glassy As₅₀Te₂₆Se₂₄
functional: r2SCAN with HSE06's shift
remark: a learned potential made the glass; this method failed a lab check: Tauc gap, between like materials
computed optical band gap E_g from the Tauc plot: 0.997 eV

glassy (TiO₂)₀.₄₄₄(HfO₂)₀.₃₈₆(La₂O₃)₀.₁₇
functional: r2SCAN with HSE06's shift
remark: a learned potential made the glass
computed optical band gap E_g from the Tauc plot: 4.52 eV
refractive index at 633 nm: 2.156

glassy Ge₁₁Sb₁₄Te₅₀S₂₅
functional: r2SCAN with HSE06's shift
remark: a learned potential made the glass; this method failed a lab check: Tauc gap, between like materials
computed optical band gap E_g from the Tauc plot: 0.814 eV

glassy Si₀.₈₄Al₀.₁₆O₀.₇₅N₀.₇₈
functional: r2SCAN with HSE06's shift
remark: a learned potential made the glass
computed optical band gap E_g from the Tauc plot: 5.48 eV
refractive index at 633 nm: 1.795

glassy (SiO₂)₀.₆₈₄(Al₂O₃)₀.₂₄₃(P₂O₅)₀.₀₇₂
functional: r2SCAN with HSE06's shift
remark: a learned potential made the glass
computed optical band gap E_g from the Tauc plot: 6.63 eV
refractive index at 633 nm: 1.524

amorphous Ge39As22Te39
functional: r2SCAN with HSE06's shift
remark: a learned potential made the glass; this method failed a lab check: Tauc gap, between like materials
computed optical band gap E_g from the Tauc plot: 0.346 eV

glassy Si₀.₅₇B₀.₃₃Al₀.₁O₁.₃₈₈N₀.₂₆₄
functional: r2SCAN with HSE06's shift
remark: a learned potential made the glass
computed optical band gap E_g from the Tauc plot: 5.89 eV
refractive index at 633 nm: 1.521

glassy (Al₂O₃)₀.₆(SiO₂)₀.₄
functional: r2SCAN with HSE06's shift
remark: a learned potential made the glass
computed optical band gap E_g from the Tauc plot: 5.83 eV
refractive index at 633 nm: 1.643

glassy (Ta₂O₅)₀.₅₆₂(SiO₂)₀.₃₁₂(TiO₂)₀.₁₂₅
functional: r2SCAN with HSE06's shift
remark: a learned potential made the glass
computed optical band gap E_g from the Tauc plot: 4.68 eV
refractive index at 633 nm: 1.979

glassy (GeO₂)₀.₅₉(SiO₂)₀.₄₁
functional: r2SCAN with HSE06's shift
remark: a learned potential made the glass
computed optical band gap E_g from the Tauc plot: 5.26 eV
refractive index at 633 nm: 1.553

amorphous Ta73Ga27 oxide
functional: r2SCAN with HSE06's shift
remark: a learned potential made the glass
computed optical band gap E_g from the Tauc plot: 4.80 eV
refractive index at 633 nm: 2.013

glassy Ge₃₆As₁₃Te₂₃Se₂₈
functional: r2SCAN with HSE06's shift
remark: a learned potential made the glass; this method failed a lab check: Tauc gap, between like materials
computed optical band gap E_g from the Tauc plot: 0.895 eV

glassy (Ta₂O₅)₀.₆(TiO₂)₀.₂₄(BaO)₀.₁₆
functional: r2SCAN with HSE06's shift
remark: a learned potential made the glass
computed optical band gap E_g from the Tauc plot: 4.48 eV
refractive index at 633 nm: 2.098

amorphous Zr43Ta34Hf23 oxide
functional: r2SCAN with HSE06's shift
remark: a learned potential made the glass
computed optical band gap E_g from the Tauc plot: 4.89 eV
refractive index at 633 nm: 2.138

glassy Ge₃₁As₁₅S₅₄
functional: r2SCAN with HSE06's shift
remark: a learned potential made the glass; this method failed a lab check: Tauc gap, between like materials
computed optical band gap E_g from the Tauc plot: 1.73 eV

glassy Si₀.₆₅B₀.₃₅O₀.₈₇₅N₀.₆₃₃
functional: r2SCAN with HSE06's shift
remark: a learned potential made the glass
computed optical band gap E_g from the Tauc plot: 4.88 eV
refractive index at 633 nm: 1.652

glassy (B₂O₃)₀.₅₃₉(Al₂O₃)₀.₂(ZrO₂)₀.₂₆₁
functional: r2SCAN with HSE06's shift
remark: a learned potential made the glass
computed optical band gap E_g from the Tauc plot: 5.73 eV
refractive index at 633 nm: 1.671

glassy Si₀.₈₆Ca₀.₁₄O₀.₅₈₉N₀.₈₄₇
functional: r2SCAN with HSE06's shift
remark: a learned potential made the glass
computed optical band gap E_g from the Tauc plot: 5.04 eV
refractive index at 633 nm: 1.826

glassy (Ta₂O₅)₀.₄₆(HfO₂)₀.₅₄
functional: r2SCAN with HSE06's shift
remark: a learned potential made the glass
computed optical band gap E_g from the Tauc plot: 4.77 eV
refractive index at 633 nm: 2.086

glassy (SnO₂)₀.₈₂₄(Ga₂O₃)₀.₀₇(SiO₂)₀.₁₀₇
functional: r2SCAN with HSE06's shift
remark: a learned potential made the glass
computed optical band gap E_g from the Tauc plot: 2.47 eV
refractive index at 633 nm: 2.021

glassy (HfO₂)₀.₇₆₇(MgO)₀.₁₉₇(Al₂O₃)₀.₀₃₆
functional: r2SCAN with HSE06's shift
remark: a learned potential made the glass
computed optical band gap E_g from the Tauc plot: 5.63 eV
refractive index at 633 nm: 2.023

glassy (HfO₂)₀.₅₇(TiO₂)₀.₂₃(WO₃)₀.₂
functional: r2SCAN with HSE06's shift
remark: a learned potential made the glass
computed optical band gap E_g from the Tauc plot: 4.08 eV
refractive index at 633 nm: 2.111

glassy (HfO₂)₀.₈₅₇(Ta₂O₅)₀.₁₄₃
functional: r2SCAN with HSE06's shift
remark: a learned potential made the glass
computed optical band gap E_g from the Tauc plot: 5.03 eV
refractive index at 633 nm: 2.110

glassy (ZrO₂)₀.₈₆(TiO₂)₀.₁₄
functional: r2SCAN with HSE06's shift
remark: a learned potential made the glass
computed optical band gap E_g from the Tauc plot: 4.55 eV
refractive index at 633 nm: 2.196

glassy (Nb₂O₅)₀.₅₁(Ta₂O₅)₀.₄₉
functional: r2SCAN with HSE06's shift
remark: a learned potential made the glass
computed optical band gap E_g from the Tauc plot: 4.23 eV
refractive index at 633 nm: 2.153

amorphous Zr57La35Hf8 oxide
functional: r2SCAN with HSE06's shift
remark: a learned potential made the glass
computed optical band gap E_g from the Tauc plot: 5.23 eV
refractive index at 633 nm: 2.117

glassy (Ta₂O₅)₀.₅₀₄(Sc₂O₃)₀.₂₃₅(HfO₂)₀.₂₆₁
functional: r2SCAN with HSE06's shift
remark: a learned potential made the glass
computed optical band gap E_g from the Tauc plot: 4.87 eV
refractive index at 633 nm: 2.110

amorphous As40Si29Te31
functional: r2SCAN with HSE06's shift
remark: a learned potential made the glass; this method failed a lab check: Tauc gap, between like materials
computed optical band gap E_g from the Tauc plot: 0.894 eV

amorphous Si73Al27 oxynitride with 9% N
functional: r2SCAN with HSE06's shift
remark: a learned potential made the glass
computed optical band gap E_g from the Tauc plot: 6.25 eV
refractive index at 633 nm: 1.541

glassy (Al₂O₃)₀.₈₀₂(HfO₂)₀.₁₀₈(ZrO₂)₀.₀₉
functional: r2SCAN with HSE06's shift
remark: a learned potential made the glass
computed optical band gap E_g from the Tauc plot: 5.81 eV
refractive index at 633 nm: 1.738

amorphous Hf63Ti37 oxide
functional: r2SCAN with HSE06's shift
remark: a learned potential made the glass
computed optical band gap E_g from the Tauc plot: 4.29 eV
refractive index at 633 nm: 2.201

amorphous Ge38Sn5Se57
functional: r2SCAN with HSE06's shift
remark: a learned potential made the glass; this method failed a lab check: Tauc gap, between like materials
computed optical band gap E_g from the Tauc plot: 1.19 eV